Computed values

Q: What does r²SCAN give for Mo2TiS4 in C2/m?
A: The volume per atom is 16.5 Å3/atom.

Task: estimate the PBE+D3(BJ) result for Ga3AlLa4O12 in R-3.
Answer: reciprocal of the direction-averaged inverse hole effective mass 1.732 m_0

Q: What does GGA-PBEsol give for the (100) surface of Ga2Al3Sb5 in Imm2 (8.7 Å film)?
A: The theoretical electronic band gap is 0.60 eV.

Q: What does SevenNet-0 (machine-learned potential) give for ordered InP0.5As0.5 in P-4m2?
A: The volume per atom is 27.7 Å3/atom.